## PbLa₂F₂ (01-11) (space group P-3m1)
r2SCAN results
surface energy γ: 0.47 J m-2

## ZnBeS₂ (space group Pmc2₁), phosphorus replacing sulfur
the study of a defect (r2SCAN, against HSE06's band edges, with one trapped carrier's self-interaction removed) results
defect formation energy for a midgap Fermi level, minimized over the allowed atomic chemical potentials: 0.21 eV

## Cu-covered Ru(0001) held at 160 °C under 100 Pa
PBE results
remark: counted from water less hydrogen
energy of oxygen in the adsorbed state: 0.66 eV

## LaRhAs (space group P4/nmm)
r2SCAN+rVV10 results
crystal density: 8.19 g/cc
energy above the lowest-energy combination of other phases: 198 meV/atom
E_coh per atom: 5.45 eV atom⁻¹
N(EF): 0.40 per eV per atom